Simulation summary

With r2SCAN ΔSCF on r2SCAN+rVV10 geometries, we obtain for a surface Hf atom (bonded to 5 O, and to F of the adsorbate; 4.0 Å below the adsorbate-free surface's top heavy atom) beside reacted XeF2 (split into Xe (with no bond to the surface) and 2 × F (on Hf)) on amorphous HfO2 with 6.7 F per nm² (coverage 0.84 per nm²) (remark: its lab check passed, but had no case like this; one small patch, and a learned potential made the glass; the surface is metastable, as it has a lower form; other products may be lower; less sure for a transition metal in a compound) a Hf 4f7/2 chemical shift referenced to the substrate's own Hf 4f7/2 line of 0.42 eV, a Hf 4f7/2 initial-state shift vs. the substrate line of 0.29 eV and a core-hole screening contribution to the Hf 4f7/2 BE shift relative to the substrate signal of 0.13 eV.